Calculated properties

Na2BiSbSe4 (Imma)
functional: revPBE+D3(BJ)
remark: doubtful: it includes the strain energy of another functional's geometry
formation energy referenced to the Fd-3m phases of NaBiSe2 and NaSbSe2: 0.955 meV/atom